DFT results

PBEsol+DMFT predicts that a neutral Pb-site vacancy in Pb2HfRuO6 in I4/m (30 atoms/cell) has a largest paramagnetic-state d-shell local moment at long times of 2.387 Bohr magnetons and a largest unscreened (instantaneous) d-shell local moment of 2.694 Bohr magnetons.

optPBE-vdW predicts that Ti3Pt5 in P4/mmm (remark: doubtful: it includes the strain energy of another functional's geometry) has a formation energy from the elements of -0.9 eV per atom.

EAM (force field) gives Mg5Pt3 in I4/mcm (remark: doubtful: it relaxed to a cell whose proportions differ from the given one's by over 8%) an atomic volume of 19 A^3/atom.

PBEsol+D3(BJ) predicts that a neutral Al vacancy (site 4 of 6) in Al6NP4As in Pm (48-atom cell, from the pure elements) (remark: doubtful: it includes the strain energy of another functional's geometry) has a defect formation energy of 4.6 eV.